{"compound": "CuMgScS3", "space_group": "No. 160", "method": "r²SCAN+rVV10", "bulk modulus [GPa]": 84}
{"compound": "LaMgCuAg", "space_group": "No. 216", "method": "r2SCAN", "volume [Å³ per atom]": 22}
{"compound": "GdPt3Cd4", "space_group": "Immm", "method": "r2SCAN", "remark": "the magnetic order is undecided", "net moment [μB per atom]": 0.9}
{"compound": "MgTi2CrPt4", "space_group": "No. 139", "method": "r2SCAN", "calculated band gap [eV]": 0.0}
{"compound": "BaV(PO4)2", "space_group": "No. 12", "method": "r²SCAN+rVV10", "volume [Å³ per atom]": 13}
{"compound": "AcRhTe", "space_group": "No. 198", "method": "r²SCAN+rVV10", "volume [Å³ per atom]": 28}
{"compound": "LiBa2Mg3", "space_group": "No. 166", "method": "r2SCAN", "net moment [μB per atom]": 0.0}
{"compound": "Ba3WO3(BO3)2", "space_group": "R3m", "method": "r2SCAN", "net moment [μB per atom]": 0.0}
{"compound": "LiNbO3-type LiOsO3", "space_group": "No. 161", "method": "r²SCAN linear response, mean field", "mean-field Néel temperature by linear response [K]": 883}
{"compound": "HfHg", "space_group": "No. 74", "method": "r2SCAN", "shear modulus [GPa]": 30, "Young's modulus [GPa]": 83}
{"compound": "alpha-MnSO4", "method": "PBEsol+U+V (U and V by linear response)", "largest moment of an atom by PBEsol+U+V [μB]": 4.24}
{"compound": "Rb3(OH)3·2H2O", "space_group": "No. 6", "method": "r²SCAN+rVV10", "volume [Å³ per atom]": 12}